compound	system	method	length of the new Ge-Ge bond in the product [Å]	length of the new Ge-H bond in the product [Å]
H-terminated Ge(111)	reaction Ge2H6(g) + H* → GeH3* + GeH4(g) (exchange with a surface group; the molecule's Ge atom gives one of its own H atoms to the leaving group, and takes the surface's) at a surface Ge atom, 1.25 nm² cell	r2SCAN+rVV10	2.42	1.53